DFT results

## monoclinic CdMg<sub>2</sub>Te<sub>3</sub>(0 1 0) surface in Cc, 13.7 Å thin film
r2SCAN+D3(BJ)-ATM results
electron affinity: 3.39 eV

## orthorhombic GeSSe in Pmm2, 2D sheet, 1-layer-thick film
HSE06+D3 results
remark: doubtful
electron affinity: 3.61 eV

## Mo<sub>2</sub>WSe<sub>4</sub>Te<sub>2</sub>, S<sub>Se</sub> center (site 2 of 4) in a sheet, substitution level 1/12
optB86b-vdW results
remark: doubtful
electron affinity: 4.26 eV

## monoclinic Sn<sub>4</sub>ZrS<sub>2</sub>Se<sub>8</sub> in Cm, 2D sheet, N = 2 layers
r2SCAN+D3(BJ) results
electron affinity: 5.66 eV

## Ge2STe in R3m, (11-20) surface, 6.0 Å film
DFT (PBEsol) results
electron affinity: 4.25 eV

## cubic CrInCs<sub>2</sub>I<sub>6</sub>(1 1 0) surface in Fm-3m, 16.6 Å thin film
HSE06 hybrid DFT results
remark: not the ground state
electron affinity: 4.77 eV

## GaS in Pnnm, (100) surface, 10.4 Å film
r2SCAN+D3(BJ) results
electron affinity: 4.01 eV

## orthorhombic PdRbCsSe<sub>2</sub>(0 1 0) surface in Imm2, 19.0 Å thin film
DFT (PBEsol) results
electron affinity: 3.58 eV

## LiSb3O4Cl2 in Amm2, (110) surface, 5.6 Å film
r2SCAN meta-GGA results
remark: doubtful: the cell's symmetry or starting geometry may have kept it from a lower structure
electron affinity: 2.90 eV

## monoclinic Sb<sub>2</sub>SeTe<sub>2</sub> in P2<sub>1</sub>/m, 2D sheet, N = 3 layers
TASK results
electron affinity: 3.98 eV

## Rb2KCoH6 in Fm-3m, (110) surface, 8.8 Å film
DFT (PBEsol) results
electron affinity: 1.76 eV

## trigonal TiCsO<sub>6</sub>I(11-20) surface in P312, 5.2 Å thin film
DFT (PBEsol) results
electron affinity: 4.71 eV

## monoclinic CdCu<sub>2</sub>GeS<sub>3</sub>Te(0 1 0) surface in Cm, 15.8 Å thin film
r2SCAN meta-GGA results
electron affinity: 4.45 eV

## orthorhombic SnPb<sub>2</sub>SSe<sub>2</sub>(1 0 0) surface in Imm2, 4.2 Å thin film
r2SCAN meta-GGA results
electron affinity: 3.21 eV

## LaOAt, 2D sheet
HSE06 hybrid DFT results
electron affinity: 2.18 eV

## InSbTe2 in R3m, (11-20) surface, 6.4 Å film
WC results
electron affinity: 4.22 eV

## W2Mo3S9Se in Cm, sheet, 2 layers
r2SCAN meta-GGA results
remark: doubtful
electron affinity: 4.08 eV

## monoclinic Ga<sub>2</sub>InTe<sub>3</sub> in C2/m, 2D sheet, N = 2 layers
HSE06+D3 results
electron affinity: 3.48 eV

## orthorhombic Zn<sub>4</sub>CdSeTe<sub>4</sub>(1 0 0) surface in Imm2, 6.4 Å thin film
rev-vdW-DF2 results
electron affinity: 3.64 eV

## rhombohedral ZrCaO<sub>3</sub>(11-20) surface in R3c, 11.3 Å thin film
HSEsol results
electron affinity: 1.71 eV

## InSbO<sub>3</sub>, 2D sheet
r2SCAN meta-GGA results
electron affinity: 2.02 eV

## AuBa<sub>2</sub>Sb, (110)-oriented slab, ≈12-Å-thick layer, indices in the ordered crystal's lattice basis
DFT (PBEsol) results
electron affinity: 2.62 eV

## monoclinic AgBO<sub>2</sub>(0 0 1) surface in C2/c, 11.4 Å thin film
HSE06 hybrid DFT results
electron affinity: 3.87 eV

## trigonal Zn<sub>2</sub>CdS<sub>3</sub>(10-10) surface in P31m, 17.5 Å thin film
SG4 results
electron affinity: 3.88 eV

## orthorhombic Hg<sub>4</sub>CdSe<sub>3</sub>Te<sub>2</sub>(1 0 0) surface in Imm2, 6.7 Å thin film
DFT-LDA results
electron affinity: 4.60 eV

## orthorhombic SnPb<sub>4</sub>Se<sub>2</sub>Te<sub>3</sub>(1 0 0) surface in Imm2, 8.9 Å thin film
SOGGA results
electron affinity: 3.81 eV

## monoclinic Na<sub>2</sub>CN<sub>2</sub>(1 0 0) surface in C2/m, 14.2 Å thin film
HSE06 hybrid DFT results
electron affinity: 1.36 eV

## monoclinic SbAsTe<sub>3</sub> in C2/m, 2D sheet, N = 2 layers
r2SCAN+D4 results
electron affinity: 4.29 eV

## orthorhombic PtSiS(1 0 0) surface in Pca2<sub>1</sub>, 5.8 Å thin film
EV93 results
electron affinity: 3.76 eV

## hexagonal CuKSe(11-20) surface in P6<sub>3</sub>/mmc, 6.2 Å thin film
HSE06 hybrid DFT results
electron affinity: 2.27 eV

## monoclinic AgP<sub>3</sub>O<sub>8</sub>(1 1 0) surface in C2/m, 12.3 Å thin film
HISS results
electron affinity: 2.88 eV

## monoclinic PbLi<sub>2</sub>GeS<sub>3</sub>Se(0 1 0) surface in Cm, 18.4 Å thin film
DFT (PBEsol) results
electron affinity: 3.17 eV